Computed values

crystalline PdTi on top of hafnium oxide, with 2 O/nm² at the interface
functional: r2SCAN with HSE06 band edges
remark: a learned potential made the glass; doubtful
hole barrier height: 4.006 eV

erbium(0001)/tungsten disulfide (0001) Schottky contact
functional: r2SCAN+rVV10 with HSE06 band edges
remark: this method failed a lab check: a barrier's change between two metals on one substrate; 4f levels left out
electron barrier height: 0.55 eV
hole barrier height: 0.96 eV

cubic carbon(100)/Cs2Se3(010) stack
functional: r2SCAN+rVV10 with HSE06 band edges
ΔEv (C relative to Cs2Se3): -1.35 eV
ΔEc (C relative to Cs2Se3): 2.32 eV

Al3Ag on amorphous HfSiO4
functional: r2SCAN with HSE06 band edges
remark: a learned potential made the glass; doubtful
hole barrier height: 4.94 eV

Al0.875Ga0.125P0.75Sb0.25–germanium heterointerface on a (110) GaAs substrate
functional: HSE06 + SOC
ΔEv (Al0.875Ga0.125P0.75Sb0.25 relative to Ge): -0.983 eV
calculated band gap Eg of Al0.875Ga0.125P0.75Sb0.25: 1.556 eV
calculated band gap Eg of Ge: 0.711 eV

P63/mmc Ti2AlC(0001) on Fm-3m Be2C(111)
functional: r2SCAN+rVV10
closest atomic contact across the interface: 2.36 Å
interface dipole (ID): 1.68 eV

β-(Al0.75In0.25)2O3–β-Al1.25In0.5Ga0.25O3 heterointerface on a (−201) β-Al1.25In0.5Ga0.25O3 substrate
functional: a dielectric-dependent hybrid + SOC
remark: this method failed a lab check: barrier for holes
ΔEv (β-(Al0.75In0.25)2O3 relative to β-Al1.25In0.5Ga0.25O3): -0.149 eV

Hf(0001) on MgO(110) (rock salt structure)
functional: r2SCAN+rVV10 with HSE06 band edges
electron barrier height: 2.19 eV

Zr2Cu on diamond(110)
functional: r2SCAN with HSE06 band edges
remark: this method failed its lab check
electron barrier height: 4.27 eV
hole barrier height: 1.03 eV

Pnma Co2Si(001) on Fm-3m LaN(100)
functional: r2SCAN+rVV10 with HSE06 band edges
remark: this method failed a lab check: a barrier's change between two metals on one substrate
electron barrier height: -0.31 eV
hole barrier height: 0.95 eV

beryllium telluride (110)/InGaP2(100) [zincblende (110)] stack, coincidence cell 2
functional: r2SCAN+rVV10
remark: not checked against measurements
ΔEv (BeTe relative to InGaP2): 0.16 eV
ΔEc (BeTe relative to InGaP2): 0.81 eV

barium antimonate (10-12)/barium oxide (100) stack
functional: r2SCAN+rVV10 with HSE06 band edges
ΔEv (BaSb2O6 relative to BaO): -2.10 eV
ΔEc (BaSb2O6 relative to BaO): -0.46 eV